{"formula": "Br|Ge1Si1|CH3 at −1% strain with 23.5×10¹² electrons per cm²", "xc": "r2SCAN", "Stark shift of the gap [meV]": 77, "gate voltage [V]": 1.60, "capacitance-equivalent thickness [nm]": 1.43}
{"formula": "Br|Ge4Si2|Br at −3% strain with 20×10¹² electrons per cm²", "xc": "Our DFT code (LDA, rigid bands)", "Stark shift of the gap [meV]": 182, "capacitance-equivalent thickness [nm]": 1.51}
{"formula": "Cl|Si1Ge2Si2|F at +2% strain with 3.7×10¹² electrons per cm²", "xc": "r2SCAN", "Stark shift of the gap [meV]": 18, "gate voltage [V]": -0.0442, "capacitance-equivalent thickness [nm]": 1.94}
{"formula": "CN|Ge1Si3|H at −0.48% strain with 25×10¹² holes per cm²", "xc": "VASP (PBE, rigid bands)", "Stark shift of the gap [meV]": 126, "gate voltage [V]": -6.31, "capacitance-equivalent thickness [nm]": 1.83}
{"formula": "H|Si1Ge1|CN at +2% strain with 20×10¹² electrons per cm²", "xc": "Our DFT code (LDA, charged gate)", "Stark shift of the gap [meV]": -35}
{"formula": "H|Ge2|Br at +1% strain with 21×10¹² electrons per cm²", "xc": "VASP (PBE, rigid bands)", "Stark shift of the gap [meV]": -66, "gate voltage [V]": 2.61, "capacitance-equivalent thickness [nm]": 1.90}
{"formula": "H|Ge1Si1|F at +0.5% strain with 5×10¹² electrons per cm²", "xc": "VASP (PBE, rigid bands)", "Stark shift of the gap [meV]": 19}
{"formula": "H|Ge1Si2|H with 6×10¹² holes per cm²", "xc": "Our DFT code (LDA, rigid bands)", "Stark shift of the gap [meV]": 73}
{"formula": "H/Ge4/H structure charged to 5E12 electrons/cm²", "xc": "r2SCAN", "Stark shift of the gap [meV]": -35, "gate voltage [V]": 1.28, "capacitance-equivalent thickness [nm]": 2.23}
{"formula": "H–Si1Ge2–CH₃ slab at −2.5% strain and an electron doping level of 1.2×10¹³ cm⁻²", "xc": "VASP (PBE, rigid bands)", "Stark shift of the gap [meV]": -95, "gate voltage [V]": 2.27, "capacitance-equivalent thickness [nm]": 1.72}
{"formula": "NC|Si3|CH3 with 12×10¹² holes per cm²", "xc": "r2SCAN", "Stark shift of the gap [meV]": 3, "gate voltage [V]": -5.02, "capacitance-equivalent thickness [nm]": 1.72}
{"formula": "CN|Ge1Si1Ge2Si1|F at −3% strain with 8.3×10¹² electrons per cm²", "xc": "Quantum ESPRESSO (PBE, charged gate)", "Stark shift of the gap [meV]": -58, "gate voltage [V]": -2.79, "capacitance-equivalent thickness [nm]": 1.81}
{"formula": "H|Si5|H at −1% strain with 15×10¹² electrons per cm²", "xc": "Our DFT code (LDA, rigid bands)", "Stark shift of the gap [meV]": -46}
{"formula": "Br–Si6–H stretched by 1.5% and charged with 24×10¹² holes per cm²", "xc": "Our DFT code (LDA, charged gate)", "Stark shift of the gap [meV]": -8, "gate voltage [V]": -2.57, "capacitance-equivalent thickness [nm]": 1.37}
{"formula": "hole-doped Br/Si4/H (p = 2×10¹³ cm⁻²)", "xc": "VASP (PBE, rigid bands)", "Stark shift of the gap [meV]": 32, "capacitance-equivalent thickness [nm]": 1.51}
{"formula": "NC|Si3|CN at −3% strain with 20×10¹² holes per cm²", "xc": "r2SCAN", "Stark shift of the gap [meV]": -4, "gate voltage [V]": -5.43, "capacitance-equivalent thickness [nm]": 1.67}